Calculated properties

At the HSE06 on r2SCAN geometries level, a Zn atom (bonded to 4 O; 2.48 Å from the defect) at interstitial H (charge -1; as a hydroxyl; nearest metals Zn at 2.4 Å, Zn at 2.5 Å, In at 2.7 Å, In at 2.8 Å and Ga at 3.2 Å) in non-crystalline InGaZnO4 formed by cooling at 270 kelvin per picosecond (remark: such values missed their lab check; a learned potential made the glass; metals trap two of the electrons, and in HSE06 such forms are almost never as stable as charge +1) shows a quadrupole coupling C_Q of ⁶⁷Zn of -31.0 MHz.